According to rev-vdW-DF2, N$_{2}$H$_{4}$ on Ru(0001) in the presence of preadsorbed acac (2.5 ligands/nm²) (1.59 nm² cell, acac: acetylacetonate) (remark: this method missed its lab check on clean surfaces; the clean surface's cell may differ in width) has a change in adsorption energy from the clean surface (positive if weaker) of -0.54 eV.

At the RPBE//rev-vdW-DF2 level, adsorbed CH$_{3}$O on a molybdenum (110) surface already covered with 1.7 ethylbenzene molecules per square nanometer (1.75 nm² cell, PhEt: ethylbenzene) (remark: the same calculation in rev-vdW-DF2 missed its lab check on clean surfaces; the search may have missed a lower arrangement of the layer; the clean surface's cell may differ in width) shows a change in adsorption energy from the clean surface (positive if weaker) of 0.34 eV.

According to RPBE//rev-vdW-DF2, N$_{2}$H$_{4}$ on Ir(111) in the presence of preadsorbed acac (3.1 ligands/nm²) (1.61 nm² cell, acac: acetylacetonate) (remark: the same calculation in rev-vdW-DF2 missed its lab check on clean surfaces; the layer rearranges into a higher form than its reference, and a lower one may exist; the layer has a lower arrangement that the search missed; the search may have missed a lower arrangement of the layer; the clean surface's cell may differ in width) has a change in adsorption energy from the clean surface (positive if weaker) of 0.78 eV.

According to rev-vdW-DF2, adsorbed SiH$_{3}$N(CH$_{3}$)$_{2}$ on NiSi(111) (mixed Ni/Si termination, 2.6 Si/nm² preadsorbed) (slab area 1.16 × 10⁻¹⁴ cm² per cell) (remark: this method missed its lab check on clean surfaces; an adsorbed state may be short-lived; it may split as it lands) has a change in adsorption energy from the clean surface (positive if weaker) of 0.32 eV.

According to r2SCAN+rVV10//rev-vdW-DF2, NH$_{2}$ on Rh(111) in the presence of preadsorbed acac (1.9 ligands/nm²) (1.57 nm² cell, acac: acetylacetonate) (remark: the same calculation in rev-vdW-DF2 missed its lab check on clean surfaces; the slab's lower magnetic state isn't used; the clean surface's cell may differ in width) has a change in adsorption energy from the clean surface (positive if weaker) of -0.03 eV.

According to optB88-vdW//rev-vdW-DF2, HCl adsorbed on Co/Si-terminated CoSi(100) precovered with 16.2 Si per nm² (1.17 nm² cell) (remark: the same calculation in rev-vdW-DF2 missed its lab check on clean surfaces; the surface itself rearranges; the layer rearranges into a lower form than its reference; the layer is metastable; it binds differently on the clean surface) has a change in adsorption energy from the clean surface (positive if weaker) of -0.40 eV.

According to rev-vdW-DF2, Al(acac)(CH3) adsorbed on Al-terminated θ-CuAl2(001) precovered with 10.9 O per nm² (1.46 nm² cell, acac: acetylacetonate) (remark: this method missed its lab check on clean surfaces; the surface itself rearranges; the layer rearranges into a lower form than its reference; the layer has a lower arrangement that the search missed; may include a further rebuilding of the surface; it binds differently on the clean surface) has a change in adsorption energy from the clean surface (positive if weaker) of -0.04 eV.

At the rev-vdW-DF2 level, the AlH(CH$_{3}$)$_{2}$ adsorbate on the NiAl(110) slab with mixed Al–Ni termination and a pre-existing adlayer of 8.5 CO units per nm² (slab area 0.94 × 10⁻¹⁴ cm² per cell) (remark: this method missed its lab check on clean surfaces; it binds differently on the clean surface) shows a change in adsorption energy from the clean surface (positive if weaker) of 0.89 eV.

According to RPBE//rev-vdW-DF2, Co(iPr-amd)2 adsorbed on Si-terminated CoSi2(111) precovered with 16.1 Si per nm² (1.49 nm² cell, iPr-amd: N,N'-diisopropylacetamidinate) (remark: the same calculation in rev-vdW-DF2 missed its lab check on clean surfaces; may be bound too weakly, as this method favours another spin; it binds differently on the clean surface) has a change in adsorption energy from the clean surface (positive if weaker) of 0.42 eV.